DFT results

FeP₂(101) covered by TiO₂(112) [I4₁/amd] | r2SCAN+rVV10 | W_sep 1.17 J m⁻² | minimum distance across the interface d_min 1.95 Å | interface dipole 0.807 eV
SrTiO₃(100) covered by CaGe₂O₅(010) | r2SCAN+rVV10 | W_sep 1.38 J m⁻² | minimum distance across the interface d_min 1.76 Å | interface dipole 0.586 eV
NbO₂(101) covered by Pt(111) | r2SCAN+rVV10 (remark: this method failed a lab check: work of separation) | W_sep 2.11 J m⁻²
MoC(101̄1) (tungsten carbide type) with a Re(0001) overlayer | r2SCAN+rVV10 | W_sep 4.62 J m⁻² | work of adhesion (limited to the metal's work of cohesion) 4.62 J m⁻² | wetting angle 63.8 degrees | interfacial spacing d 2.14 Å
Cu₂ZnSnSe₄(001) covered by PrOCl(001), fit 2 | r2SCAN+rVV10 | W_sep 0.407 J m⁻² | minimum distance across the interface d_min 2.64 Å | interface dipole -0.231 eV
SiGe(110) covered by FePt(001) | r2SCAN+rVV10 (remark: this method failed a lab check: work of separation) | W_sep 3.48 J m⁻²
BaAg₅(0001) covered by LiPd(0001) | r2SCAN+rVV10 | W_sep 2.39 J m⁻² | minimum distance across the interface d_min 2.62 Å | V_CPD 2.23 eV
Ca₃BiN(110) covered by Th₃Sb₄(110) | r2SCAN+rVV10 | W_sep 1.28 J m⁻² | minimum distance across the interface d_min 2.12 Å | interface dipole 2.87 eV